DFT results

Crystal  Space group  System  Functional  Remark  Result
surface reaction SiFI₃* → SiI₃* + F* on the Ni-terminated δ-Ni₂Si(100) surface (axes b < a < c)  -  -  optB88-vdW//rev-vdW-DF2  not checked against measurements  ΔE_r (each adsorbed species calculated separately) -0.60 eV
free-standing (110) slab of monoclinic (P21/c) Hf₀.₅Zr₀.₅O₂ with 8 cation layers  -  layer-by-layer Hf/Zr alternation, 3 O per surface exchanged for F (2 F per O) in a 38 Å² cell  r2SCAN+rVV10  not checked against measurements  bond length averaged over cation layer 1 counting inward from the surface with the higher vacuum level E_vac 2.054 Å; bond length averaged over cation layer 2 counting inward from the surface with the higher vacuum level E_vac 2.136 Å; bond length averaged over cation layer 3 counting inward from the surface with the higher vacuum level E_vac 2.130 Å; bond length averaged over cation layer 4 counting inward from the surface with the higher vacuum level E_vac 2.133 Å; bond length averaged over cation layer 5 counting inward from the surface with the higher vacuum level E_vac 2.135 Å; bond length averaged over cation layer 6 counting inward from the surface with the higher vacuum level E_vac 2.129 Å
reorganized amorphous SiO₂ surface with OH termination after HCl adsorption to a coverage of 0.7 nm⁻²  -  cell area 1.45 nm²  r2SCAN+rVV10  from a provisional projection; one patch of a glass that a learned potential made  ⟨ICOHP⟩ of Cl–H bonds, added Cl bound to 1 H -7.62 eV; average Cl–H ICOBI of added Cl atoms coordinated to 1 H 0.82
an adlayer of (CH3)3CN on Mo(111)  -  1.2 nm² cell  RPBE//rev-vdW-DF2  not checked against measurements; a forced packing, past saturation  integral formation energy per adsorbate at 5.0 nm⁻² coverage, vs. CH₄(g), NH₃(g) and H₂(g) 5.13 eV
splitting of adsorbed SiClF₃ into adsorbed SiClF₂ and one fluorine adatom on the silicon-terminated (101̄1) plane of hexagonal MoSi₂  -  -  RPBE//rev-vdW-DF2  the reactant is unbound in this method, so this means little  barrier height from the adsorbed reactant to the transition state 1.15 eV
an isolated pair of neutral Ca and Zr atoms  -  lowest electronic state found, head-on collision, by centre-of-mass energy  scalar-relativistic r2SCAN  not checked against measurements  distance of closest approach at 300 eV 0.814 Å; distance of closest approach at 1000 eV 0.564 Å; distance of closest approach at 3000 eV 0.3862 Å
non-crystalline InGaZnO₄  -  Ga atom (bonded to 5 O; 3.57 Å from the defect) at interstitial H (charge -1; as H on metal; nearest metals Ga at 1.9 Å, In at 1.9 Å, Ga at 3.2 Å, Ga at 3.2 Å and Ga at 3.4 Å)  DFT (r2SCAN)  such values missed their lab check; a learned potential made the glass; usually not the lowest form at this charge; includes a lasting rearrangement of the glass  ⁷¹Ga NMR quadrupolar coupling parameter C_Q -19.3 MHz; asymmetry parameter of the nuclear quadrupole interaction 0.48
SnO₂ (rutile, P4₂/mnm, clean (110) surface)  -  reaction Sn* + SiF4(g) → [1 Si in Sn's place]* + SnF4(g) at a top Sn atom (originally bonded to 5 O), cell area 1.29 nm²  RPBE//r2SCAN+rVV10  not checked against measurements; sensitive to the slab's thickness  reaction energy of the conversion 2.13 eV
4H-SiC  P63mc  O on C's site next to a vacancy of Si, 4H polytype, charge -2, on the Si site with 4 C at 1.88 to 1.89 Å and the C site with 4 Si at 1.88 to 1.90 Å  DFT (r2SCAN)  such values missed their lab check  initial-state C 1s core-level binding energy shift relative to the pristine crystal, averaged over 2 atoms at 2.6 Å from the defect center (lower value of 2 inequivalent site types at that distance) -2.50 eV; C 1s BE(defective) − BE(pristine), initial state only, single atom, higher-valued of 2 kinds of site at 2.6 Å from the defect centre -2.34 eV; initial-state C 1s BE shift vs. the perfect crystal (avg. of 2 atoms, 3.6 Å from defect center) -0.32 eV; initial-state C 1s BE shift vs. the perfect crystal (avg. of 2 atoms, 3.7 Å from defect center) -0.39 eV
amorphous HfO2 with 6.7 OH per nm²  -  reaction HfCl4 → HfCl3* + Cl* at a full inhibitor layer of (dimethylamino)trimethylsilane (bound by SiMe3(NMe2) + H* → SiC3H9* + C2H7N; 2.5 per nm²), 1.19 nm² cell  rev-vdW-DF2//r2SCAN+rVV10  not checked against measurements; one patch of a glass that a learned potential made  ΔE_rxn (separated reactants → adsorbed products) -0.86 eV
N atom adsorbed on the clean Co(0001) surface  -  at an adsorbate coverage of 1.19 per square nanometre  vdW-DF2  -  closest bonding distance of adsorbate N to surface Co 1.80 Å
gas-phase reaction Al(N(CH3)2)2I → AlH(N(CH3)2)I + CH3NCH2  -  -  transition-state theory on PBE0-D3(BJ) with Lindemann falloff  the same calculation in ωB97M-V missed its lab check on main-group rates; the saddle lies below the separated products  log10(k/s⁻¹) at 300 °C and 100 Pa N₂ -1.8
Ru  P6₃/mmc  open [11̄00] step on the (0001) surface, stepped (1 1 2̄ 11) face without reconstruction, monolayer steps, 7.4 Å terrace width, two alternating steps averaged, mean of the 9-coordinate Ru atoms counting bonds up to 3.15 Å  DFT (PBEsol)  -  outward displacement from the bulk position normal to the vicinal surface -0.08 Å; average relative bond-length change Δd/d_bulk -1.3 %; centre of the occupied d band (ε_d − E_F) -2.82 eV
clean m-ZrO₂(1̄11)  -  reaction Zr* + WCl6(g) → [1 W in Zr's place, with 2 Cl adsorbed]* + ZrCl4(g) at a top Zr atom (originally bonded to 6 O), cell area 1.33 nm²  ωB97M-V//r2SCAN+rVV10  not checked against measurements  reaction energy of the conversion -2.69 eV
Si₀.₅Ge₀.₅(100)-2×1 capped with one Cl per dimer atom  -  etch step Cl2(g) → Cl (held as an anion, near the surface but with no covalent bond to it) + Cl (on the site's own Si and its neighbour Ge), with the surface's Si-Ge (the named bond) parted (the first reaction of Cl2 near the Si-Ge dimer bond of (*Ge)(*GeCl)(*Si)SiCl), cell area 1.22 nm²  transition-state theory on HSE06-D3(BJ)//r2SCAN+rVV10 with a ωB97M-V cluster correction  r2SCAN+rVV10 missed its lab check on barriers; another bond may react more easily; one random arrangement of the alloy  base-10 logarithm of the forward rate per unoccupied site in s⁻¹, from the gas at 1 Torr, 25 °C -11.0; base-10 logarithm of the forward rate per unoccupied site in s⁻¹, from the gas at 1 Torr, 250 °C -5.2; base-10 logarithm of the forward rate per unoccupied site in s⁻¹, from the gas at 1 Torr, 600 °C -2.0; log10 k (k in s⁻¹) at 25 °C, starting from the adsorbed state -3.8; log10 k (k in s⁻¹) at 250 °C, starting from the adsorbed state 3.0
MgCl₂ bulk  R-3m  etch reaction MgCl2(s) + 2 Hacac(g) → Mg(acac)2(g) + 2 HCl(g)  HSE06-D3(BJ)//r2SCAN+rVV10  only r2SCAN+rVV10 has a lab check's verdict  overall reaction energy, normalized per atom removed 1.68 eV